## the gas-phase dissociation FeH(CO)2 → FeH(CO) + CO
ωB97M-V//ωB97X-D3(BJ) results
remark: not checked against measurements; a ground state's spin is unsure
BDE at 0 K: 0.66 eV

## vapor-phase elimination of atomic Cl from POCl3 to give POCl2
r²SCAN-D4//ωB97X-D3(BJ) results
remark: not checked against measurements
BDE at 0 K: 3.56 eV

## vapor-phase elimination of atomic F from WFCl3 to give WCl3
r²SCAN-D4//ωB97X-D3(BJ) results
remark: not checked against measurements
BDE at 0 K: 5.25 eV

## dissociation of gaseous AgI into Ag and I atoms
ωB97M-V//ωB97X-D3(BJ) results
remark: not checked against measurements; includes a large, rough spin-orbit shift
BDE at 0 K: 2.46 eV

## vapor-phase elimination of atomic F from SnF3Br to give SnF2Br
PBE0-D3(BJ)//ωB97X-D3(BJ) results
remark: not checked against measurements
BDE at 0 K: 4.38 eV

## vapor-phase elimination of atomic H from HCOF to give FCO
PBE0-D3(BJ)//ωB97X-D3(BJ) results
remark: not checked against measurements
BDE at 0 K: 4.17 eV

## gas-phase dissociation InMe(NH3) → In(NH3) + CH3
r²SCAN-D4//ωB97X-D3(BJ) results
remark: not checked against measurements
BDE at 0 K: 2.06 eV

## gas-phase dissociation Mo(O)MeCl → MoOCl + CH3
r²SCAN-D4//ωB97X-D3(BJ) results
remark: not checked against measurements
BDE at 0 K: 2.66 eV

## gas-phase dissociation AlMe(vinyl) → AlMe + C2H3
r²SCAN-D4//ωB97X-D3(BJ) results
remark: not checked against measurements
BDE at 0 K: 2.34 eV

## gas-phase dissociation nPrCOOH → CH3CH2CH2CO + OH, parent molecule: butyric acid
PBE0-D3(BJ)//ωB97X-D3(BJ) results
remark: not checked against measurements
BDE at 0 K: 4.59 eV

## gas-phase dissociation SbH2(NHMe) → SbH2 + NHMe
CCSD(T)//ωB97X-D3(BJ) results
remark: not checked against measurements
BDE at 0 K: 2.33 eV

## gas-phase dissociation SiMe(NMe2)3 → Si(NMe2)3 + CH3
PBE0-D3(BJ)//ωB97X-D3(BJ) results
remark: not checked against measurements
BDE at 0 K: 3.77 eV

## gas-phase dissociation SiH3(SMe) → SiH2(SMe) + H
ωB97M-V//ωB97X-D3(BJ) results
remark: not checked against measurements
BDE at 0 K: 3.82 eV

## gas-phase dissociation C2HF3 → CF2=CH + F, parent molecule: trifluoroethylene
r²SCAN-D4//ωB97X-D3(BJ) results
remark: not checked against measurements
BDE at 0 K: 4.99 eV

## the gas-phase dissociation LaCl3(SMe2) → LaCl2(SMe2) + Cl
r²SCAN-D4//ωB97X-D3(BJ) results
remark: not checked against measurements
BDE at 0 K: 5.51 eV

## gas-phase dissociation AsH2(OMe) → AsH2 + OCH3
ωB97M-V//ωB97X-D3(BJ) results
remark: not checked against measurements
BDE at 0 K: 2.77 eV

## vapor-phase elimination of atomic H from HCNH to give HCN, parent molecule: iminomethyl radical
ωB97M-V//ωB97X-D3(BJ) results
remark: not checked against measurements
BDE at 0 K: 0.79 eV

## gas-phase dissociation Pt(MeCp)Me2 → Pt(MeCp)Me + CH3
r²SCAN-D4//ωB97X-D3(BJ) results
remark: not checked against measurements; a ground state's spin is unsure
BDE at 0 K: 2.46 eV

## the gas-phase dissociation P(NMe2)3 → P(NMe2)2 + NMe2
B2GP-PLYP-D3(BJ)//ωB97X-D3(BJ) results
remark: not checked against measurements
BDE at 0 K: 2.91 eV

## vapor-phase elimination of atomic H from AlHBr2 to give AlBr2
CCSD(T)//ωB97X-D3(BJ) results
remark: not checked against measurements
BDE at 0 K: 3.52 eV

## gas-phase dissociation GaMe(OH)2 → GaMe(OH) + OH
r²SCAN-D4//ωB97X-D3(BJ) results
remark: not checked against measurements
BDE at 0 K: 4.31 eV

## the gas-phase dissociation WCl2Br2 → WClBr2 + Cl
B2GP-PLYP-D3(BJ)//ωB97X-D3(BJ) results
remark: not checked against measurements
BDE at 0 K: 3.98 eV

## the gas-phase dissociation SnF4(NCMe) → SnF4 + MeCN, NCMe: acetonitrile
ωB97M-V//ωB97X-D3(BJ) results
remark: not checked against measurements
BDE at 0 K: 0.77 eV

## vapor-phase elimination of atomic H from YHCl2 to give YCl2
ωB97M-V//ωB97X-D3(BJ) results
remark: not checked against measurements
BDE at 0 K: 3.08 eV

## gas-phase dissociation SiHEt2 → SiHEt + C2H5
r²SCAN-D4//ωB97X-D3(BJ) results
remark: not checked against measurements
BDE at 0 K: 2.61 eV

## gas-phase dissociation iPrNH2 → NHiPr + H, parent molecule: isopropylamine
r²SCAN-D4//ωB97X-D3(BJ) results
remark: not checked against measurements
BDE at 0 K: 4.02 eV

## vapor-phase elimination of atomic H from CH2ClI to give CHClI
B2GP-PLYP-D3(BJ)//ωB97X-D3(BJ) results
remark: not checked against measurements
BDE at 0 K: 4.00 eV

## gas-phase dissociation C6H5Cl → Ph + Cl, parent molecule: chlorobenzene
r²SCAN-D4//ωB97X-D3(BJ) results
remark: not checked against measurements
BDE at 0 K: 4.02 eV

## cleavage of the Fe(CO)3–CO bond in gas-phase Fe(CO)4
ωB97M-V//ωB97X-D3(BJ) results
remark: not checked against measurements; a ground state's spin is unsure
BDE at 0 K: 1.27 eV

## gas-phase dissociation AlMe(OH) → Al(OH) + CH3
r²SCAN-D4//ωB97X-D3(BJ) results
remark: not checked against measurements
BDE at 0 K: 1.53 eV

## vapor-phase elimination of atomic H from ScHCl2 to give ScCl2
r²SCAN-D4//ωB97X-D3(BJ) results
remark: not checked against measurements
BDE at 0 K: 2.98 eV

## gas-phase dissociation C6H5Br → Ph + Br, parent molecule: bromobenzene
PBE0-D3(BJ)//ωB97X-D3(BJ) results
remark: not checked against measurements
BDE at 0 K: 3.48 eV